Computed values

* HfZr3O8 [Amm2, no. 38], biaxially strained by -1% in the (001) plane: r2SCAN first-shell Zr bond distance (max.) 2.068 Å, ε_⊥ (normal to the (001) plane) 0.447 %
* lead(II) zirconate [Amm2, no. 38]: PBEsol first-shell Zr bond distance (max.) 2.205 Å
* Hf5ZrN6 [P2/m, no. 10], biaxially strained by +2% in the (001) plane: r2SCAN first-shell Zr bond distance (max.) 2.334 Å, ε_⊥ (normal to the (001) plane) -1.567 %
* CuZr [Cm], -0.5% biaxial strain in the (001) plane: r2SCAN first-shell Zr bond distance (max.) 3.325 Å, ε_⊥ (normal to the (001) plane) 0.573 %
* CaZrMn2Co2 [Imm2, no. 44], biaxially strained by -1% in the (001) plane: PBEsol first-shell Zr bond distance (max.) 3.059 Å, ε_⊥ (normal to the (001) plane) 1.155 %
* Sr2HfZrO6 [P2_1/c, no. 14], biaxially strained by +0.8% in the (001) plane: r2SCAN first-shell Zr bond distance (max.) 2.117 Å, ε_⊥ (normal to the (001) plane) -0.588 %
* ZrTaNbN3 [Amm2, no. 38], +1.5% [100] uniaxial strain: PBEsol first-shell Zr bond distance (max.) 2.302 Å, mean transverse strain ε_trans -0.318 %
* Hf4Zr2C3N3 [Cm, no. 8], biaxially strained by +1.2% in the (010) plane: PBE first-shell Zr bond distance (max.) 2.411 Å, ε_⊥ (normal to the (010) plane) -0.620 %